Simulation summary

Calculations on AlHCl* dissociation to AlH* + Cl* on the (110) face of Al-terminated D0₂₃ (ZrAl3-type) ZrAl3 with harmonic transition-state theory on r2SCAN+rVV10//rev-vdW-DF2 (remark: the same calculation in rev-vdW-DF2 missed its lab check on barriers) yield a log10 k_f(200 °C) in s⁻¹ of 9.9, a log10 k_f(300 °C) in s⁻¹ of 10.4, a log10 k_f(400 °C) in s⁻¹ of 10.8 and a lg(k_rev/s⁻¹) at 300 °C, site-normalised, unit coverages of 9.7.

Calculations on CCHCHCO* → CCHCHC* + O* on Ir(100) with harmonic transition-state theory on optB88-vdW//rev-vdW-DF2 (remark: the same calculation in rev-vdW-DF2 missed its lab check on barriers) yield a log10 k_f(200 °C) in s⁻¹ of 1.0, a log10 k_f(300 °C) in s⁻¹ of 3.0, a log10 k_f(400 °C) in s⁻¹ of 4.4 and a lg(k_rev/s⁻¹) at 300 °C, site-normalised, unit coverages of 4.4.

With harmonic transition-state theory on optB88-vdW//rev-vdW-DF2, we obtain for the reaction Mo((CH3)3CN)2(N(CH3)2)2* → Mo((CH3)3CN)2(N(CH3)2)* + N(CH3)2* on Mo(321) precovered with 9.0 NH per nm² (supercell area of 1.67 nm²) (remark: the same calculation in rev-vdW-DF2 missed its lab check on clean surfaces' barriers; the layer rearranges into a higher form than its reference, and a lower one may exist; it may split as it lands; the search may have missed a lower arrangement of the layer; may be too fast, as any rise to the separated fragments isn't counted) a log10 k_f(200 °C) in s⁻¹ of 9.7, a log10 k_f(300 °C) in s⁻¹ of 10.3 and a log10 k_f(400 °C) in s⁻¹ of 10.7.

Calculations on HCOOH(ads) → COOH(ads) + H(ads) on Ru(0001) at a CO precoverage of 5.9 nm⁻² (supercell area of 1.02 nm²) with harmonic transition-state theory on optB88-vdW//rev-vdW-DF2 (remark: the same calculation in rev-vdW-DF2 missed its lab check on clean surfaces' barriers; the barrier may be too high, as the path starts above the reactants' lowest state) yield a log10 k_f(200 °C) in s⁻¹ of 8.6, a log10 k_f(300 °C) in s⁻¹ of 9.4, a log10 k_f(400 °C) in s⁻¹ of 9.9 and a lg(k_rev/s⁻¹) at 300 °C, site-normalised, unit coverages of 3.9.

Calculations on on Rh(111), the step Rh(cyclo-CCHCHCHCH)(a) → Rh(a) + cyclo-CCHCHCHCH(a) with harmonic transition-state theory on rev-vdW-DF2 (remark: this method missed its lab check on barriers; an adsorbate's ring lies on the surface, and has nearly left its metal) yield a log10 k_f(200 °C) in s⁻¹ of 3.1, a log10 k_f(300 °C) in s⁻¹ of 4.8 and a log10 k_f(400 °C) in s⁻¹ of 6.0.

Calculations on the reaction Cu(CH3N(CH3)CH2C(CH3)O)(dmap)* → Cu(dmap)* + CH3N(CH3)CH2C(CH3)O* on Al/Cu-terminated θ-CuAl2(101) (dmap: 1-dimethylamino-2-propoxide) with harmonic transition-state theory on RPBE//rev-vdW-DF2 (remark: a bond is so stretched that an adsorbate may be little more than its pieces) yield a log10 k_f(200 °C) in s⁻¹ of 11.2, a log10 k_f(300 °C) in s⁻¹ of 11.5 and a log10 k_f(400 °C) in s⁻¹ of 11.7.

Calculations on the reaction Si3H8* → SiH3SiHSiH3* + H* on Si-terminated NbSi2(10-12) precovered with 7.8 CH3O per nm² (supercell area of 1.53 nm²) with harmonic transition-state theory on r2SCAN+rVV10//rev-vdW-DF2 (remark: the same calculation in rev-vdW-DF2 missed its lab check on clean surfaces' barriers; the surface itself rearranges; an adsorbed state may be short-lived; it may split as it lands; the barrier may be too low, as DFT didn't follow the whole path) yield a log10 k_f(200 °C) in s⁻¹ of -9.5, a log10 k_f(300 °C) in s⁻¹ of -5.8 and a log10 k_f(400 °C) in s⁻¹ of -3.2.

Calculations on the elementary step *CH3CHCH2N(CH3)CH3 → *CH3CHCHN(CH3)CH3 + *H on the Ni/Si-terminated (010) facet of NiSi in the cell setting with b < a < c with harmonic transition-state theory on rev-vdW-DF2 (remark: this method missed its lab check on barriers; a much lower path may exist) yield a log10 k_f(200 °C) in s⁻¹ of 2.6, a log10 k_f(300 °C) in s⁻¹ of 4.7, a log10 k_f(400 °C) in s⁻¹ of 6.2 and a lg(k_rev/s⁻¹) at 300 °C, site-normalised, unit coverages of 5.7.

Calculations on the reaction HF* → F* + H* on Si-terminated tetragonal MoSi2(112) precovered with 16.9 F per nm² (1.24 nm² cell) with harmonic transition-state theory on RPBE//rev-vdW-DF2 (remark: the surface itself rearranges; the layer has a lower arrangement that the search missed; the barrier may be too high, as the path starts above the reactants' lowest state; the layer rearranges into a higher form than its reference, and a lower one may exist; may include a further rebuilding of the surface) yield a log10 k_f(200 °C) in s⁻¹ of -3.2, a log10 k_f(300 °C) in s⁻¹ of -0.7 and a log10 k_f(400 °C) in s⁻¹ of 1.1.

With harmonic transition-state theory on RPBE//rev-vdW-DF2, we obtain for the reaction NiCp(NO)* → Ni(Cp)* + NO* on Al/Ni-terminated NiAl(110) precovered with 10.7 H per nm² (supercell area of 0.94 nm²) (remark: the layer rearranges into a higher form than its reference, and a lower one may exist; the barrier may be too high, as the path starts above the reactants' lowest state; may be too fast, as any rise to the separated fragments isn't counted) a log10 k_f(200 °C) in s⁻¹ of 2.4, a log10 k_f(300 °C) in s⁻¹ of 4.3 and a log10 k_f(400 °C) in s⁻¹ of 5.6.

With harmonic transition-state theory on rev-vdW-DF2, we obtain for the reaction CO* → C* + O* on Si-terminated Mo3Si(110) precovered with 3.0 CO per nm² (supercell area of 1.35 nm²) (remark: this method missed its lab check on clean surfaces' barriers) a log10 k_f(200 °C) in s⁻¹ of -7.0, a log10 k_f(300 °C) in s⁻¹ of -3.7, a log10 k_f(400 °C) in s⁻¹ of -1.4 and a lg(k_rev/s⁻¹) at 300 °C, site-normalised, unit coverages of 1.5.

With harmonic transition-state theory on optB88-vdW//rev-vdW-DF2, we obtain for the elementary step SiHCl3* → SiCl3* + H* on the EtCp-precovered (3.4 per nm²) Si-terminated CoSi2(111) surface (supercell area of 1.49 nm²) (remark: the same calculation in rev-vdW-DF2 missed its lab check on clean surfaces' barriers; the layer has a lower arrangement that the search missed; the barrier may be too high, as the path starts above the reactants' lowest state; the layer rearranges into a higher form than its reference, and a lower one may exist; the barrier may be too low, as DFT didn't follow the whole path; may be too fast, as any rise to the separated fragments isn't counted) a log10 k_f(200 °C) in s⁻¹ of -10.6, a log10 k_f(300 °C) in s⁻¹ of -6.6, a log10 k_f(400 °C) in s⁻¹ of -3.8 and a log10(reaction probability per collision from the gas) at 300 °C, site blocking by the layer ignored of -17.9.

Calculations on the reaction Al(C2H5)2(EtCp)* → Al(C2H5)(EtCp)* + C2H5* on Al-terminated RuAl(100) with harmonic transition-state theory on optB88-vdW//rev-vdW-DF2 (remark: the same calculation in rev-vdW-DF2 missed its lab check on barriers; an adsorbate's ring lies on the surface, and has nearly left its metal) yield a log10 k_f(200 °C) in s⁻¹ of 6.1, a log10 k_f(300 °C) in s⁻¹ of 7.4 and a log10 k_f(400 °C) in s⁻¹ of 8.4.

Calculations on Ni(CH2CHCH2)2* → Ni(CH2CHCH2)* + CH2CHCH2* on Si-terminated NiSi2(111) with 5.2 CH2CHCH2 nm⁻² preadsorbed (supercell area of 1.15 nm²) with harmonic transition-state theory on RPBE//rev-vdW-DF2 (remark: the surface itself rearranges; it may split as it lands; the layer has a lower arrangement that the search missed; the layer rearranges into a higher form than its reference, and a lower one may exist; the search may have missed a lower arrangement of the layer; may be too fast, as any rise to the separated fragments isn't counted; the reactant is unbound in this method, so this means little) yield a log10 k_f(200 °C) in s⁻¹ of -11.0, a log10 k_f(300 °C) in s⁻¹ of -7.3 and a log10 k_f(400 °C) in s⁻¹ of -4.8.

Calculations on the reaction Ta(HN(CH3)2)(N(CH3)2)4(NH2)* → Ta(N(CH3)2)4(NH2)* + HN(CH3)2* on N-terminated ε-TaN(10-11) with harmonic transition-state theory on r2SCAN+rVV10//rev-vdW-DF2 (remark: the same calculation in rev-vdW-DF2 missed its lab check on barriers) yield a log10 k_f(200 °C) in s⁻¹ of 10.1, a log10 k_f(300 °C) in s⁻¹ of 10.7, a log10 k_f(400 °C) in s⁻¹ of 11.1 and a lg(k_rev/s⁻¹) at 300 °C, site-normalised, unit coverages of -15.0.

Calculations on SiH4* + Cl* ⟶ SiH3* + HCl* over the Si-terminated tetragonal-phase WSi2(112) slab precovered with 8.0 Cl atoms per nm² (supercell area of 1.24 nm²) with harmonic transition-state theory on r2SCAN+rVV10//rev-vdW-DF2 (remark: the same calculation in rev-vdW-DF2 missed its lab check on clean surfaces' barriers; the surface itself rearranges; the layer rearranges into a lower form than its reference; the layer has a lower arrangement that the search missed; the barrier may be too high, as the path starts above the reactants' lowest state; the layer rearranges into a higher form than its reference, and a lower one may exist; may include a further rebuilding of the surface) yield a log10 of the forward rate constant in s⁻¹ at 200 °C, per site at unit coverages of -8.1, a log10 of the forward rate constant in s⁻¹ at 300 °C, per site at unit coverages of -4.7 and a log10 of the forward rate constant in s⁻¹ at 400 °C, per site at unit coverages of -2.3.